Task: estimate the HISS result for Hf4NbC5 (I4/m).
Answer: calculated VBM–CBM gap 0.00 eV

When Mg2SiO4 (forsterite, Pnma) is measured, the band gap is 8.4 eV (single crystal).
Task: estimate the r2SCAN result for Mg2SiO4 (I-42d).
Answer: calculated VBM–CBM gap 5.30 eV